{"formula": "pristine monoclinic HfO2(-111)", "case": "F atom (bonded to C; one of 6 alike) of intact adsorbed octafluorocyclobutane, coverage 0.76 × 10¹⁴ cm⁻²", "xc": "r2SCAN on r2SCAN+rVV10 geometries", "F Bader charge (ground state) [e]": -0.65, "final-state partial charge on F from Bader analysis, including the charge of the core hole [e]": 0.08, "core-hole-induced increase in the adsorbate's Bader electron count (overestimates CT)": 0.07, "initial-state F 1s CLS range over like atoms (max − min) [eV]": 0.26}
{"formula": "amorphous InGaZnO4 of low density (5.24 g/cm³)", "case": "O atom (bonded to 1 Ga and 3 Zn; 3.20 Å from the defect) at an O vacancy holding one H (charge -1; as H on metal; the missing O was bonded to 1 In and 2 Zn; nearest metals In at 1.7 Å, Zn at 1.8 Å, Zn at 1.9 Å, Zn at 2.5 Å and Zn at 3.2 Å)", "xc": "r2SCAN meta-GGA", "remark": "such values missed their lab check; a learned potential made the glass; metals trap two of the electrons, and in HSE06 such forms are almost never as stable as charge +1", "¹⁷O NMR quadrupolar coupling parameter C_Q [MHz]": -2.72, "electric field gradient asymmetry parameter": 0.57}
{"formula": "gaseous CHF2Cl", "case": "name: chlorodifluoromethane", "xc": "r2SCAN-D4//ωB97X-D3(BJ)", "remark": "not checked against measurements", "EA (adiabatic, anion made up of loosely associated fragments) [eV]": 0.60}
{"formula": "clean Ru(0001)", "case": "reaction Hf(MeCp)2Me(OMe) → Hf(MeCp)2(OMe)* + Me* (Hf(MeCp)2Me(OMe) = methoxo(methyl)bis(methylcyclopentadienyl)hafnium) at a full inhibitor layer of 3-hexyne (bound by hexyne → C6H9* + ½ H2; 3.2 per nm²), surface cell area 1.57 nm², p = 10 Pa", "xc": "transition-state theory on r2SCAN+rVV10", "remark": "not checked against measurements; a product has no bond to the surface, and might desorb; an unconfirmed saddle; the product can fall back, so it assumes a further step that takes 1 s; with estimated vibrations", "log10 of the site-normalized net reaction rate in s⁻¹ at 150 °C, with competing channels neglected": -24.3, "log10 of the site-normalized net reaction rate in s⁻¹ at 250 °C, with competing channels neglected": -20.5, "log10 of the site-normalized net reaction rate in s⁻¹ at 350 °C, with competing channels neglected": -18.7}
{"formula": "third transition state (TS3) on the pathway in which HF2⁻ attacks SiH2(OH)-Ge(SiH3)3 (a cluster representing SiGe) in water and cleaves its Si–Ge bond", "case": "3 further explicit waters, etchant at 1 mol/L, associative path; at this point: H transfer", "xc": "B3LYP-D4/C-PCM", "Si–Ge distance to the leaving group [Å]": 4.125, "imaginary frequency magnitude [cm^-1]": 1430}
{"formula": "amorphous SiO2 with 1.4 free OH per nm²", "case": "etch step (*O)3Si(OH) + HF(g) + H2O(g) → (*O)2SiF(OH) + *OH + H2O(g) (HF breaking the Si-O back bond, with H2O as the proton's relay), at the Si that starts bonded to O at 1.62, O at 1.63, O at 1.65 and O at 1.66 Å, whose 1.66 Å bond breaks, 1.45 nm² cell", "xc": "RPBE//r2SCAN+rVV10", "remark": "r2SCAN+rVV10 missed its lab check on barriers; one patch of a glass that a learned potential made; one site of one small amorphous model; other bonds change too; the surface is metastable, as it has a lower form", "overall activation energy (maximum energy rise from any state to any later state, desorption included) [eV]": 0.96}
{"formula": "ScAg2", "sg": "I4/mmm", "expt.": "a = 3.519, c = 8.992 Å (MoSi2 type)", "xc": "RPBE", "length of lattice vector a [Å]": 3.612, "cell parameter along the c axis [Å]": 9.088}
{"formula": "a-InGaZnO (In:Ga:Zn = 1:3:2)", "case": "O atom (bonded to 2 In and 1 Ga at 1.80 to 2.08 Å), quenched sample no. 5, free of defects", "xc": "r2SCAN with semicore states", "remark": "such values missed their lab check; a learned potential made the glass", "¹⁷O NMR quadrupolar coupling parameter C_Q [MHz]": 5.39}
{"formula": "SiH2N(CH3)2/TiSi(210) (Si termination, lattice parameters b < c < a)", "xc": "rev-vdW-DF2", "r_max(Si–H), adsorbate-internal bonds [Å]": 1.57}
{"formula": "one Ag atom on a substrate-free InSe single layer with an isolated Se vacancy in the uppermost Se plane", "case": "deposited from above, final relaxed position", "xc": "r2SCAN+rVV10", "remark": "this method missed its lab check", "height above the mid-plane of the sheet [Å]": 2.84}
{"formula": "V_O defect in a stack of a-Al2O3 sandwiched between Mo(110) electrodes", "case": "in a-Al2O3, 7.3 Å from the outermost atomic plane of the electrode at interface 2, coordinated by 3 Al, 8.9×10¹³ cm⁻²", "xc": "LAK", "remark": "one site in one model", "charge state at the electrode Fermi level [e]": 0.00}
{"formula": "F-for-O substitution in amorphous In-Zn oxide with 5 In to every 1 Zn", "case": "site-averaged", "xc": "HISS", "remark": "a learned potential made the glass; not checked against measurements; the sites that gave a value needn't be typical", "reaction energy for filling the oxygen vacancy with ½F2 (charge state +2 → +1, Fermi level at the CBM, negative if favorable) [eV]": -4.62, "reaction energy for filling the oxygen vacancy with ½F2 (charge state 0 → +1, Fermi level at the CBM, negative if favorable) [eV]": -5.23}
{"formula": "a free-standing (111) film of 5 cation layers cut from cubic (Fm-3m) ZrO2", "case": "at -1.5% biaxial strain, bare, held to its symmetry", "xc": "r2SCAN+rVV10", "remark": "not checked against measurements; keeps its phase only while its symmetry is held", "cation layer 1 effective coordination number (layers numbered from the surface, mean of top and bottom)": 7.0, "cation layer 2 effective coordination number (layers numbered from the surface, mean of top and bottom)": 8.0, "cation layer 3 effective coordination number (layers numbered from the surface, mean of top and bottom)": 8.0}
{"formula": "wurtzite Al0.67Sc0.33N in which Ca replaces 2.08% of the cations and O replaces 2.08% of the anions", "case": "zero external stress, random alloy modelled by one Al31Sc16CaN47O SQS", "xc": "DFT (PBEsol)", "remark": "the same calculation in r2SCAN+rVV10 missed its lab check", "basal-plane high-frequency permittivity ε∞,11, 3 ∥ c": 5.41, "high-frequency dielectric constant parallel to the c axis": 5.70}
{"formula": "rock-salt MgO with 4 Be for Mg in 16 formula units", "case": "one quasi-random cell, (001) film at +2% biaxial strain, space group P1, pseudocubic axes a ≤ b, single domain at 0 K and fixed strain", "xc": "DFT (PBEsol)", "remark": "the same calculation in r2SCAN+rVV10 missed its lab check; r2SCAN+rVV10 misses the rise in permittivity seen in real (Be,Mg)O films", "smallest principal value of the zero-frequency dielectric tensor": 8.95, "principal static dielectric constant ε2 (ε1 ≤ ε2 ≤ ε3)": 10.9, "largest principal component of the total (electronic + ionic) static dielectric tensor": 12.5}
{"formula": "Fe(NO)2 + CO dissociation channel of the isolated Fe(CO)(NO)2 molecule", "xc": "PBE0-D3(BJ)//ωB97X-D3(BJ)", "remark": "not checked against measurements", "energy required to break the bond at T = 0 K [eV]": 1.14}